DFT results

With r2SCAN meta-GGA, we obtain for a (1 0 1)-oriented ZrRh2Pt surface (space group #123) a vacuum work function of 4.34 eV. With r2SCAN meta-GGA, we obtain for the (0001) surface of Zr3Tl2B4 (space group P-3m1) a vacuum work function of 4.26 eV.